DFT results

Formula & Symmetry & Case & Theory & Remark & Result \\
\hline
Ta4CuGa & P4/mcc & Ti substituting for Ta, 1 in 16 & GAM & - & density of states within about 0.4 eV of the Fermi energy 0.742 states/eV per atom \\
Cr23C6 & Fm-3m & Mo substituting for Cr (3-fold site), 1 in 23 & DFT-PBEsol & - & density of states within about 0.4 eV of the Fermi energy 0.830 states/eV per atom \\
Cr$_{15}$Ge & Pm-3m & - & r2SCAN+SOC & doubtful: the run may have ended in a false, metastable or unconverged electronic or spin state & density of states within about 0.4 eV of the Fermi energy 0.661 states/eV per atom; largest local magnetic moment (spin contribution) 0.003 μ_B \\
FeCoSi & Pnma & Ir substituting for Co, 25% Ir & DFT-HSE06 & - & density of states within about 0.4 eV of the Fermi energy 0.243 states/eV per atom; near-E$_{F}$ spin polarization -8.07 %; total magnetization of the cell 15.35 μ_B; largest local magnetic moment (spin contribution) 3.227 μ_B \\
NiPt & P2/m & neutral Pt-on-Ni antisite (next to 6 Ni and 6 Pt), 36-atom cell & v2-sregTM & - & density of states within about 0.4 eV of the Fermi energy 1.165 states/eV per atom; near-E$_{F}$ spin polarization -43.52 %; total magnetization of the cell 18.85 μ_B; largest local magnetic moment (spin contribution) 0.836 μ_B \\
Au$_{3}$Cd$_{5}$ & C2/c & zinc substituting for cadmium (6-fold site), 1 of 20 replaced & r2SCAN+SOC & - & density of states within about 0.4 eV of the Fermi energy 0.216 states/eV per atom \\
MnCo$_{3}$Ga$_{2}$ & P-3m1 & neutral antisite gallium on the manganese sublattice, supercell of 36 atoms & DFT-r2SCAN & doubtful & density of states within about 0.4 eV of the Fermi energy 0.567 states/eV per atom; near-E$_{F}$ spin polarization 11.42 %; total magnetization of the cell 26.43 μ_B; largest local magnetic moment (spin contribution) 3.341 μ_B \\
ScZr$_{3}$Rh$_{12}$ & P4/mmm & - & GAM & - & density of states within about 0.4 eV of the Fermi energy 0.976 states/eV per atom \\
LaAu$_{2}$ZnGa & I-4m2 & nickel substituting for gold, 1 of 10 replaced & r2SCAN+rVV10 & - & density of states within about 0.4 eV of the Fermi energy 0.582 states/eV per atom \\
rock-salt ScSe & Fm-3m & sodium substituting for scandium, 1 of 16 replaced & DFT (LDA) & - & density of states within about 0.4 eV of the Fermi energy 0.606 states/eV per atom \\
B1 ZrC & - & rhodium substituting for zirconium, 1 of 16 replaced & optB88-vdW & - & density of states within about 0.4 eV of the Fermi energy 0.263 states/eV per atom \\
Zr$_{2}$Cu$_{2}$Ga$_{3}$ & P2$_{1}$/m & neutral gallium vacancy (3-fold site), supercell of 28 atoms & r2SCAN+D3(BJ)-ATM & - & density of states within about 0.4 eV of the Fermi energy 0.453 states/eV per atom \\
RhPt2Bi4 & C2/m & neutral Rh-on-Bi antisite (5-fold site), 28-atom cell & DFT-HSE06 & - & density of states within about 0.4 eV of the Fermi energy 0.446 states/eV per atom \\
RuPt$_{12}$Pd$_{3}$ & P4/mmm & neutral interstitial carbon, supercell of 32 atoms & MS0 & - & density of states within about 0.4 eV of the Fermi energy 1.397 states/eV per atom \\
PdAu$_{3}$Cu$_{3}$Sn$_{5}$ & Cm & neutral tin vacancy (site 1 of 5), supercell of 36 atoms & DFT-HSE06 & doubtful: a label or description may not fit the structure that was computed & density of states within about 0.4 eV of the Fermi energy 0.347 states/eV per atom \\
L12 Fe$_{3}$Ge & - & antimony substituting for germanium, 1 of 8 replaced & DFT (LDA) & - & density of states within about 0.4 eV of the Fermi energy 1.198 states/eV per atom; near-E$_{F}$ spin polarization -55.78 %; largest local magnetic moment (spin contribution) 2.101 μ_B \\
Si$_{3}$GeSn$_{2}$ & P3m1 & - & vdW-DF3-opt1 & - & density of states within about 0.4 eV of the Fermi energy 0.186 states/eV per atom \\
AuAl$_{7}$ & Fm-3m & indium substituting for aluminum (next to 12 Al), 1 of 56 replaced & DFT-PBEsol & doubtful & density of states within about 0.4 eV of the Fermi energy 0.383 states/eV per atom \\
Ti$_{3}$Ru & Cmcm & - & DFT-PBEsol & - & density of states within about 0.4 eV of the Fermi energy 1.060 states/eV per atom \\
Zr$_{4}$TiN$_{5}$ & R-3m & hafnium substituting for zirconium (site 2 of 2), 25% Hf doping & MVS & - & density of states within about 0.4 eV of the Fermi energy 0.339 states/eV per atom \\
HfRhPtAl & I-4m2 & silicon substituting for aluminum, 1 of 8 replaced & DFT-r2SCAN & - & density of states within about 0.4 eV of the Fermi energy 0.434 states/eV per atom \\
MgPd$_{14}$Sb & P4/mmm & cadmium substituting for palladium (site 1 of 5), 1 of 28 replaced & DFT-HSE06 & - & density of states within about 0.4 eV of the Fermi energy 0.652 states/eV per atom \\
La2CrGa6 & Fm-3m & neutral Cr interstitial, 36-atom cell & N12 & not the ground state & density of states within about 0.4 eV of the Fermi energy 0.550 states/eV per atom; near-E$_{F}$ spin polarization 11.31 %; largest local magnetic moment (spin contribution) 1.559 μ_B \\
WTi$_{3}$O$_{8}$ & Pmm2 & neutral interstitial fluorine, supercell of 24 atoms & DFT-r2SCAN & - & density of states within about 0.4 eV of the Fermi energy 0.250 states/eV per atom; near-E$_{F}$ spin polarization 38.95 %; total magnetization of the cell 2.767 μ_B; largest local magnetic moment (spin contribution) 0.504 μ_B \\